Calculated properties

crystal & space group & system & theory & remark & result \\
\hline
CdSb4 & P21/c & - & PBE & - & DOS near E$_F$ (about ±0.2 eV) 0.087 states/eV per atom \\
TiSe & P63/mmc & (10-10) surface, 5.8 Å film & PBEsol & doubtful & DOS near E$_F$ (about ±0.2 eV) 0.562 states/eV per atom \\
NiAl & P213 & - & PBE & - & DOS near E$_F$ (about ±0.2 eV) 0.308 states/eV per atom \\
(100)-oriented α-zirconium monosilicide surface & - & 6.9 Å thick film & PBEsol & - & DOS near E$_F$ (about ±0.2 eV) 0.558 states/eV per atom \\
(001)-oriented MgPb surface & C2/m & 10.7 Å thick film & RPBE & - & DOS near E$_F$ (about ±0.2 eV) 0.485 states/eV per atom \\
(11$\bar{2}$0)-oriented Sn$_2$Si$_3$C$_2$Ge$_3$ surface & R3m & 7.4 Å thick film & LDA & - & DOS near E$_F$ (about ±0.2 eV) 0.303 states/eV per atom \\
W2MoGe2Si4 & C2/m & (010) surface, 9.1 Å film & PBEsol & - & DOS near E$_F$ (about ±0.2 eV) 0.537 states/eV per atom \\
(100)-oriented FeSbAs surface & Pmn2$_1$ & 4.5 Å thick film & PBEsol & doubtful & DOS near E$_F$ (about ±0.2 eV) 1.168 states/eV per atom \\
(11$\bar{2}$0)-oriented LiCdO$_2$ surface & R$\bar{3}$m & 8.0 Å thick film & vdW-DF-C09 & - & DOS near E$_F$ (about ±0.2 eV) 0.879 states/eV per atom \\
hcp Re & P63/mmc & - & PBE & - & DOS near E$_F$ (about ±0.2 eV) 0.787 states/eV per atom \\
PtCu$_2$ & I4/mmm & - & PBEsol & - & DOS near E$_F$ (about ±0.2 eV) 0.371 states/eV per atom; average v$_F$ 7.840 10⁵ m/s \\
(0001)-oriented hexagonal vanadium disilicide surface & - & 10.6 Å thick film & RPBE & - & DOS near E$_F$ (about ±0.2 eV) 0.556 states/eV per atom; spin polarisation in the vicinity of the Fermi level -8.65 %; largest local spin magnetic moment μ$_{spin}$ 1.169 μB \\